First-principles data

PBEsol on r2SCAN+rVV10 geometries predicts that a zero-bias junction of FE Hf0.5Zr0.5O2(001) (Pca2_1) with Ti-terminated TiN(111) on both sides (8 cation planes thick, ordered alloy, rock-salt TiN strained to fit the film, abrupt single-domain model, polarization counted from cubic fluorite, with Ti in place of all the outermost cations at its top interface, polarized toward the top interface) (remark: not checked against measurements; sensitive to spin; electrons in the film probably pin an interface's barrier; the film became distorted at an interface; the reference film became distorted at an interface) has a shift in the top-electrode electron injection barrier, referenced to the stoichiometric interface of 0.28 eV.